{"formula": "C18H18Cl2N2O2", "sg": "P-1", "xc": "r²SCAN+D3(BJ)", "remark": "doubtful", "electron band mass [m₀]": 3.65}
{"formula": "VHg5Ag2", "sg": "I4/mmm", "xc": "HSE06", "calculated energy gap [eV]": 0.00}
{"formula": "C10H12O8", "sg": "P-1", "xc": "LDA", "remark": "doubtful", "electron band mass [m₀]": 5.58}
{"formula": "Al3 Hf3 Pd2", "sg": "P-62m", "case": "-2% [1-100] uniaxial strain", "xc": "r2SCAN", "electronic DOS in a window of about ±0.2 eV centered on the Fermi energy [states/eV per atom]": 0.521}
{"formula": "F6 In1 Ni1", "sg": "R-3", "case": "alternating spin-up and spin-down (0001) planes", "xc": "r2SCAN", "magnetization M [μB/atom]": 0.00}
{"formula": "CaCrRh2", "sg": "P4/mmm", "case": "at 9 GPa", "xc": "LDA", "electronic DOS in a window of about ±0.2 eV centered on the Fermi energy [states/eV per atom]": 1.151, "mean Fermi speed [10⁵ m/s]": 2.507, "largest on-site spin moment [μ_B]": 0.000, "spin polarization ratio near the Fermi energy [%]": 22.38}
{"formula": "Pt2 W3", "sg": "P63/mmc", "xc": "r2SCAN", "remark": "doubtful: it includes the strain energy of another functional's geometry", "enthalpy of formation [eV per atom]": 0.70}
{"formula": "Al1 Mo4 Ru3", "sg": "Pmmm", "xc": "MACE-MPA-0 (machine-learned potential)", "cell volume per atom [Å3/atom]": 15.0}
{"formula": "Al5 Ir1 Ni3 Pt1", "sg": "P4mm", "xc": "r2SCAN", "enthalpy of formation [eV per atom]": -0.82}
{"formula": "Mg1 Pd2 Si2 Sr1", "sg": "P-3m1", "xc": "HSE12", "calculated energy gap [eV]": 0.00}
{"formula": "TiMoCo10", "sg": "R-3", "xc": "PBEsol", "crystal density [g/cc]": 9.295, "mean NN distance [Å]": 2.440, "lattice constant a [Å]": 4.326, "unit-cell edge length c [Å]": 24.24, "average of the 12 shortest interatomic distances from the Ti site [Å]": 2.496}
{"formula": "Al15 Hf5 La3 O37", "sg": "Cc", "xc": "PBEsol", "remark": "doubtful: the cell isn't fully relaxed", "electron band mass [m₀]": 1.79}